Calculated properties

At the GGA-PBEsol level, Cl substituting for N (site 2 of 2) in orthorhombic MgSiN2 (space group Pna21) (1 in 16) shows an energy of substitution of 5.14 eV.
At the r2SCAN+rVV10 level, IrCo2Al (space group P4/mmm) shows an average volume per atom of 11.8 Å³/atom.
According to AM05, neutral H in an interstitial position in La3Au2Ag3 (space group P-62m) (24-atom cell, chemical potentials of the pure elements) (remark: doubtful: it includes the strain energy of another functional's geometry) has a ΔEf of -0.53 eV.
At the GGA-PBEsol level, the VSn2(101) surface (space group I4/mcm) (6.2 Å thick) shows an electronic DOS in a window of about ±0.2 eV centered on the Fermi energy of 0.593 states/eV per atom, an electron spin polarization in an energy window around EF of -15.01 % and a largest on-site spin moment of 0.704 Bohr magnetons.
According to GAM, Ga2Al2PSb3 (space group Pmm2) has a formation enthalpy of 0.08 eV per atom.
According to HSE, Cs2TiClBr5 (space group I4mm) (remark: doubtful) has a hole eff. mass (directional harmonic avg.) of 1.469 mₑ.
At the r²SCAN level, SrAu2Ga2 (space group Cmme) shows an a of 6.321 Å, a unit-cell edge length b of 6.364 Å and a c lattice constant of 10.62 Å.
According to HSEsol, the neutral Se vacancy (site 8 of 8) in ordered PtSe1.6Te0.4 (space group P3m1) (45-atom host supercell) has an electronic DOS in a window of about ±0.4 eV centered on the Fermi energy of 0.213 states/eV per atom.